Crystal & System & Functional & Remark & Result \\
\hline
reaction Mo(PhMe)2* → Mo(cyclo[C(CH2)CHCHCHCHCH])(PhMe)* + H* on Mo(110) precovered with 9.1 O per nm² & slab area 1.75 × 10⁻¹⁴ cm² per cell & RPBE//rev-vdW-DF2 & this method puts whole depositions too far uphill; includes a transfer of charge that depends on the cell, and is probably overstated & reaction energy E_rxn, non-interacting separate adsorbates 0.67 eV \\
reaction Al(N(CH3)2)2(iPr-amd)* → Al(N(CH3)2)2* + iPr-amd* on Al-terminated Ni2Al3(10-11) & iPr-amd: N,N'-diisopropylacetamidinate & RPBE//rev-vdW-DF2 & this method puts whole depositions too far uphill & reaction energy E_rxn, non-interacting separate adsorbates -0.90 eV \\
elementary step N2O* → NO* + N* on CO-covered Ir(111) with 7.8 preadsorbed CO per nm² & slab area 1.03 × 10⁻¹⁴ cm² per cell & r²SCAN+rVV10//rev-vdW-DF2 & not checked against measurements; the layer rearranges into a higher form than its reference, and a lower one may exist & reaction energy E_rxn, non-interacting separate adsorbates -0.95 eV \\
the reaction CH3CH* → CH2CH* + H* on Si-terminated HfSi(210) (axes b < c < a) & - & optB88-vdW//rev-vdW-DF2 & not checked against measurements & reaction energy E_rxn, non-interacting separate adsorbates 0.40 eV \\
the reaction SiH3CH3* → CH3* + SiH3* on Co/Si-terminated CoSi(100) precovered with 4.3 PF3 per nm² & 1.17 nm² cell & optB88-vdW//rev-vdW-DF2 & not checked against measurements & reaction energy E_rxn, non-interacting separate adsorbates 0.24 eV \\
the reaction AlHF2* → AlF2* + H* on Pt(111) & - & RPBE//rev-vdW-DF2 & this method puts whole depositions too far uphill & reaction energy E_rxn, non-interacting separate adsorbates -1.72 eV \\
a-SiO2 at a surface coverage of 4.1 OH/nm² & reaction O-H* + O-Nb(OEt)4* → (O)2Nb(OEt)3* + EtOH (later ligand exchange; following O-H* + Nb(OEt)5 → O-Nb(OEt)4* + EtOH; the grafted Nb is bonded to one O and one OH of the surface), simulation box cross-sectional area: 1.45 nm2 & rev-vdW-DF2//r²SCAN+rVV10 & not checked against measurements; one patch of a glass that a learned potential made & ΔE_rxn (to separated products) 0.78 eV; reaction energy to the separated products, at the best site found 0.59 eV; reaction energy excluding product desorption -0.54 eV; energy required to desorb the gaseous product 1.32 eV \\
AlHCl(ads) → AlH(ads) + Cl(ads) on Al/Cu-terminated η2-CuAl(001) in the b < c < a axis setting & - & r²SCAN+rVV10//rev-vdW-DF2 & this method puts whole depositions too far uphill & reaction energy E_rxn, non-interacting separate adsorbates -0.04 eV \\
As2Se3 (amorphous) & reaction Se-Se + HF → Se-F + H-Se of one molecule with one Se-Se bond, at one 2.35 Å bond picked for a low transition state, for a low product and as typical, with the attacked Se bonded to 1 Se and 1 As, and the leaving Se to 1 Se and 1 As at an angle of 101° to the bond & r²SCAN on r²SCAN+rVV10 geometries & the same calculation in r2SCAN+rVV10 missed its lab check on reaction energies; a learned potential made the glass; other bonds change too; the attacked bond doesn't fully break & overall reaction energy from the free gas molecule and guest-free glass to the product (negative if downhill) 1.19 eV \\
otherwise H-covered diamond(110) & reaction NH2* → NH* + H* (decomposition of an adsorbed fragment; the group's H moves to a surface C atom that is bonded to its site) at two bonded surface atoms (C-NH2 and bare C), simulation box cross-sectional area: 1.07 nm2 & r²SCAN+rVV10 & not checked against measurements & total-energy change on reaction 0.00 eV \\
reaction Zr(C2H5)Br3* + H* → ZrBr3* + C2H6* on Al-terminated D023-ZrAl3(110) & - & r²SCAN+rVV10//rev-vdW-DF2 & this method puts whole depositions too far uphill & reaction energy E_rxn, non-interacting separate adsorbates 0.33 eV \\
NiSi(010) surface step SiCl2I2(ad) → SiCl2I(ad) + I(ad) (Ni/Si-terminated, cell edges b < a < c) & - & RPBE//rev-vdW-DF2 & not checked against measurements & reaction energy E_rxn, non-interacting separate adsorbates -1.27 eV \\